compound; space group; system; method; remark; result
a-InGaZnO4 with OH coverage of 6.9 nm⁻²; -; "N atom (in C3H10NOSn; bonded to 2 C and Sn, and to Ga of the surface) of the adsorbed product of the step O-SnMe(NMe2)2* + H2O → O-SnMe(NMe2)(OH)* + HNMe2 (earlier: SnMe(NMe2)3 binds at O-H and loses NMe2 as HNMe2), adsorbate coverage of 0.86 per nm²"; r2SCAN on r2SCAN+rVV10 geometries; "one small patch, and a learned potential made the glass; the surface is metastable, as it has a lower form; the product may have lower forms"; "atoms-in-molecules (AIM) charge on N in the ground state -1.28 e; N Bader charge (core-hole state, incl. hole charge) -1.20 e; Bader electrons gained by the adsorbate upon core-hole creation (overestimates the charge transfer) 0.28"
SiO2(101) (α-cristobalite, single SiOH: 4.9 nm⁻²); -; "N atom (in C2CoNO3; bonded to O and Co) of the adsorbed product of the step Co(CO)3(NO) → Co(CO)2(NO)* + CO, adsorbate coverage of 0.61 per nm²"; r2SCAN on r2SCAN+rVV10 geometries; the product may have lower forms; "atoms-in-molecules (AIM) charge on N in the ground state 0.13 e; N Bader charge (core-hole state, incl. hole charge) -0.28 e; Bader electrons gained by the adsorbate upon core-hole creation (overestimates the charge transfer) 0.14"
bare β-Si3N4(10-10); -; "surface N atom (bonded to 3 Si; 2.0 Å below the adsorbate-free surface's top heavy atom) beside reacted ZrCl4 (split into Cl2Zr (on N and Si) and 2 × Cl (on Si)), coverage 0.76 per nm²"; r2SCAN on r2SCAN+rVV10 geometries; other products may be lower; "atoms-in-molecules (AIM) charge on N in the ground state -2.30 e; N Bader charge (core-hole state, incl. hole charge) -1.73 e"
GaN; -; (Ga_i + Ca_Ga) complex, q = 0; DFT (r2SCAN); -; "Bader charge on a single N atom at 0.2 Å from the defect centre -1.67 e; Bader charge on a single Ga atom at 1.9 Å from the defect centre 1.56 e; partial charge q from Bader analysis of one Ga atom 2.1 Å away from the defect center, the lower in signed value of 2 types there 0.83 e; 2-atom average QTAIM charge for the higher-valued of 2 kinds of Ga site 2.1 Å from the defect centre 1.59 e; Bader charge on a single N atom at 3.0 Å from the defect centre -1.65 e; Bader charge on a single N atom at 3.1 Å from the defect centre -1.64 e"
zinc-blende GaP; F-43m; N on P's site next to a vacancy of P, charge -1, atom: N with 4 Ga at 2.02 to 2.08 Å, part of the defect; DFT (r2SCAN); -; QTAIM atomic charge of N in the ground state -1.36 e
HfO2(-111) (monoclinic, clean surface); -; "N atom (in C6H4N3; bonded to 2 N, and to Hf of the surface) of reacted benzotriazole (split into C6H4N3 (on Hf) and H (on O)), adsorbate coverage of 0.76 per nm²"; r2SCAN on r2SCAN+rVV10 geometries; other products may be lower; "atoms-in-molecules (AIM) charge on N in the ground state -0.26 e; N Bader charge (core-hole state, incl. hole charge) -0.50 e; Bader electrons gained by the adsorbate upon core-hole creation (overestimates the charge transfer) 0.20"
sinoite (Si2N2O); -; (F_O + Al_Si) complex, charge 0, atom: N with 2 Si at 1.69 Å and 1 Al at 1.79 Å, 1.8 Å from the defect; DFT (r2SCAN); -; "QTAIM atomic charge of N in the ground state -2.31 e; Bader charge difference Δq of N (defective minus pristine crystal) 0.00 e"
h-BN; P63/mmc; B on N's site next to C on N's site, at the measured lattice, charge +1; DFT (r2SCAN); -; "Bader charge on a single N atom at 3.7 Å from the defect centre -2.18 e; Bader charge on a single B atom at 3.9 Å from the defect centre 2.22 e; Bader charge on a single B atom at 4.0 Å from the defect centre 2.22 e"
hydroxylated (001) surface of anatase TiO2 with 4.7 terminal OH groups per nm²; -; N atom (bonded to 2 N, and to Ti of the surface) of intact adsorbed benzotriazole, adsorbate coverage of 0.78 per nm²; r2SCAN on r2SCAN+rVV10 geometries; the real surface's full reconstruction is left out; "atoms-in-molecules (AIM) charge on N in the ground state -0.16 e; N Bader charge (core-hole state, incl. hole charge) -0.43 e; Bader electrons gained by the adsorbate upon core-hole creation (overestimates the charge transfer) 0.14"
one nitrogen atom introduced into the amorphous W64B20N16 structure; -; 1.98, 2.00 and 2.12 Å from nearby tungsten atoms, at the highest TS of one cell's lowest-barrier percolating path; DFT (r2SCAN); a learned potential made the glass; "AIM charge of N -1.32 e; approximate partial atomic volume of nitrogen 7.2 Å^3; maximum host-atom displacement d_max (found for tungsten) 0.52 Å"
distorted, bare (100) slab of cubic TaN; -; N atom (bonded to 2 C and Zr) of intact adsorbed Zr(NEtMe)4, adsorbate coverage of 0.65 per nm²; r2SCAN on r2SCAN+rVV10 geometries; "the thin slab distorts; the surface is metastable, as it has a lower form"; atoms-in-molecules (AIM) charge on N in the ground state -1.30 e
amorphous Al2O3 with 7.2 OH per nm²; -; "N atom (in C12H31MoN4; bonded to H, 2 C and Mo; donating an H bond to O) of reacted Mo(NtBu)2(NMe2)2 (turned into C12H31MoN4 (with H from the slab, on O)), coverage 0.45 per nm²"; r2SCAN on r2SCAN+rVV10 geometries; "one small patch, and a learned potential made the glass; the surface is metastable, as it has a lower form; other products may be lower"; "atoms-in-molecules (AIM) charge on N in the ground state -1.21 e; N Bader charge (core-hole state, incl. hole charge) -1.22 e; Bader electrons gained by the adsorbate upon core-hole creation (overestimates the charge transfer) 0.11"
AlN; -; (H_i + Zr_Al) complex, charge 0, atom: N with 4 Al at 1.91 to 1.95 Å and 1 Zr at 2.92 Å, 2.9 Å from the defect; DFT (r2SCAN); -; "QTAIM atomic charge of N in the ground state -2.39 e; Bader charge difference Δq of N (defective minus pristine crystal) 0.01 e"
fully NH-covered TiN(111), with NH on the N sites that continue the bulk lattice; -; "N atom (in C7H13N2Ti; bonded to 2 H and Ti; accepting an H bond from N, donating an H bond to N) of the adsorbed product of the step N-Ti(C5H5)(NMe2)2* + NH3 → N-Ti(C5H5)(NH2)(NMe2)* + HNMe2 (earlier: TiCp(NMe2)3 binds at N-H and loses NMe2 as HNMe2), adsorbate coverage of 1.08 per nm²"; r2SCAN on r2SCAN+rVV10 geometries; "an idealized termination; the product may have lower forms; the hole is probably overscreened in this small cell"; "N Bader charge (core-hole state, incl. hole charge) -1.31 e; Bader electrons gained by the adsorbate upon core-hole creation (overestimates the charge transfer) 0.66"
Si(100)-(2×1), with one OH and one H on each dimer, and every OH on the same side of the row; -; "N atom (in a molecule with no bond to the surface; bonded to H, N and C) of intact adsorbed benzotriazole, coverage 0.85 per nm²"; r2SCAN on r2SCAN+rVV10 geometries; the surface is metastable, as it has a lower form; atoms-in-molecules (AIM) charge on N in the ground state -0.87 e
bare GaAs (110) substrate; -; "N atom (bonded to 2 C and Ta; one of 4 alike) of intact adsorbed Ta(NMe2)5, adsorbate coverage of 0.74 per nm²"; r2SCAN on r2SCAN+rVV10 geometries; -; "atoms-in-molecules (AIM) charge on N in the ground state -1.23 e; N Bader charge (core-hole state, incl. hole charge) -1.18 e; Bader electrons gained by the adsorbate upon core-hole creation (overestimates the charge transfer) 0.17; range of initial-state N 1s core-level shifts among like atoms (max − min) 0.48 eV"
Ir(111) surface with a 1/4 ML (2×2) oxygen overlayer in fcc hollow sites; -; "N atom (in C4H11NSi; bonded to 2 C and Si, and to Ir of the surface) of reacted SiH3(NEt2) (split into C4H11NSi (on Ir and O), OH (with O from the slab, with no bond to the surface) and H (on Ir)), adsorbate coverage of 0.98 per nm²"; r2SCAN on r2SCAN+rVV10 geometries; other products may be lower; "atoms-in-molecules (AIM) charge on N in the ground state -1.32 e; N Bader charge (core-hole state, incl. hole charge) -1.25 e; Bader electrons gained by the adsorbate upon core-hole creation (overestimates the charge transfer) 0.67"
metal-insulator-metal stack of monoclinic (010) HfO2 with (001) TiN electrodes and an additional oxygen dose of 7.5 × 10¹⁴ atoms/cm²; -; "N atom (bonded to 6 Ti at 2.09 to 2.24 Å; 2.9 Å from the defect's centre; 4.4 Å into the electrode from the electrode's other outer plane) at O on N's site (4.4 Å into the electrode from the electrode's outer plane) in a stack"; DFT (r2SCAN); one small model of the interface; nitrogen net charge from Bader partitioning of the ground-state density -1.80 e
pristine Ru(0001); -; N atom (bonded to C and Mo, and to 2 Ru of the surface) of intact adsorbed Mo(NtBu)2(NMe2)2, adsorbate coverage of 0.63 per nm²; r2SCAN on r2SCAN+rVV10 geometries; partly dissociated, with a bond stretched by over 18%; "atoms-in-molecules (AIM) charge on N in the ground state -1.11 e; N Bader charge (core-hole state, incl. hole charge) -1.13 e; Bader electrons gained by the adsorbate upon core-hole creation (overestimates the charge transfer) 0.87"
pristine Ta(110); -; N atom (bonded to H and 2 Si, and to Ta of the surface) of intact adsorbed SiMe3(NHSiMe3), adsorbate coverage of 0.81 per nm²; r2SCAN on r2SCAN+rVV10 geometries; -; "atoms-in-molecules (AIM) charge on N in the ground state -1.97 e; N Bader charge (core-hole state, incl. hole charge) -1.65 e; Bader electrons gained by the adsorbate upon core-hole creation (overestimates the charge transfer) 0.48"
pristine W(110); -; N atom (bonded to 2 C and Hf) of intact adsorbed Hf(NEtMe)4, adsorbate coverage of 0.67 per nm²; r2SCAN on r2SCAN+rVV10 geometries; "the hole is probably overscreened in this small cell; a charge-transfer final state, so the main line may lie higher"; "N Bader charge (core-hole state, incl. hole charge) -1.19 e; Bader electrons gained by the adsorbate upon core-hole creation (overestimates the charge transfer) 0.67"
one nitrogen atom introduced into the amorphous Ru72B28 structure; -; one model cell, minimum-energy site, neighbouring Ru atoms at 1.98, 1.99, 2.02, 2.03 and 2.05 Å; DFT (r2SCAN); "a most stable site has a host atom moved to another place, and a lower one may have been missed; a learned potential made the glass"; "AIM charge of N -1.02 e; approximate partial atomic volume of nitrogen 5.5 Å^3; maximum host-atom displacement d_max (found for boron) 4.69 Å"
pristine Al(111); -; "N atom (in C2H6N; bonded to 2 C, and to Al of the surface) of reacted Sn(NMe2)4 (split into C6H18N3Sn (on Al) and C2H6N (on Al)), adsorbate coverage of 0.91 per nm²"; r2SCAN on r2SCAN+rVV10 geometries; other products may be lower; "atoms-in-molecules (AIM) charge on N in the ground state -1.48 e; N Bader charge (core-hole state, incl. hole charge) -1.31 e; Bader electrons gained by the adsorbate upon core-hole creation (overestimates the charge transfer) 0.49"
bare InP (110) substrate; -; "N atom (bonded to 2 C and Hf; one of 2 alike) of intact adsorbed HfCp(NMe2)3, adsorbate coverage of 0.68 per nm²"; r2SCAN on r2SCAN+rVV10 geometries; -; "atoms-in-molecules (AIM) charge on N in the ground state -1.27 e; N Bader charge (core-hole state, incl. hole charge) -1.20 e; Bader electrons gained by the adsorbate upon core-hole creation (overestimates the charge transfer) 0.15; range of initial-state N 1s core-level shifts among like atoms (max − min) 0.18 eV"